First-principles data

With revPBE, we obtain for ClLi4N(11-20) surface (R-3m, No. 166) (7.2 Å slab) an ionization potential of 3.15 eV.

Experiment gives the (110) surface of GaAs (F-43m) an ionisation energy of 5.47 eV ((110) face, 300 K, photoelectric threshold). With revPBE+D3, we obtain for zinc-blende gallium arsenide(110) surface (F-43m, No. 216) (8.2 Å slab) an ionization potential of 4.80 eV.

With PBEsol+D3, we obtain for Al2As3In2P(010) surface (Cm, No. 8) (4.1 Å slab) an ionization potential of 5.38 eV.

With GGA-PBEsol, we obtain for the (10-10) face of gallium scandium aluminum nitride Ga3ScAl2N6 (P31m, No. 157) (14.6 Å slab) an ionization potential of 6.00 eV.

In the lab, SiO2 (amorphous) shows an ionisation energy of 9.4 eV. With HSE06 hybrid DFT, we obtain for alpha-cristobalite silica(001) surface (P41212, No. 92) (5.3 Å slab) an ionization potential of 9.28 eV.

Measurements on AlN (P63mc) find an ionisation energy of 9.5 eV (air-exposed epitaxial film, unchanged after sputter and anneal, synchrotron ARUPS). With GGA-PBEsol, we obtain for the (110) surface of AlN (F-43m) (7.7 Å film) an ionization potential of 5.54 eV.

With PBE+D3(BJ), we obtain for Ba2LaO6Sb(010) surface (C2/m, No. 12) (12.1 Å slab) an ionization potential of 4.60 eV.

With HSE06@PBE, we obtain for STe2Zn3(010) surface (Cm, No. 8) (12.6 Å slab) an ionization potential of 5.76 eV.